Crystal; Symmetry; Case; Method; Result; expt.
tetragonal Cr4MnAl2; I4/mmm, No. 139; double counting: fixed, bands: r2scan, kelvin: 600; r²SCAN+DMFT at 600 K with a fixed double counting, paramagnetic; "PM-state E_gap (DMFT) 0.0 eV; maximum persistent local magnetic moment along one axis in the paramagnetic state (DMFT) 1.58 μB; largest equal-time local moment ⟨m_z²⟩^(1/2) from dynamical mean-field theory (DMFT) 2.56 μB"; -
tetragonal ScVAsSe2; P4/nmm, No. 129; -; r²SCAN+rVV10; "density 4.69 g/cm3; energy above the lowest-energy combination of other phases 296 meV per atom; E_coh 4.57 eV atom⁻¹; DOS(EF) 0.09 per eV per atom"; -
LaAlO3; P-1; -; r2SCAN; heat of formation -3.5 eV atom⁻¹; La2Al2O6 (R-3c): formation enthalpy -3588 kJ/mol (298 K)
cubic Ni2AlO4; Fd-3m, No. 227; -; r2SCAN; heat of formation -1.9 eV atom⁻¹; -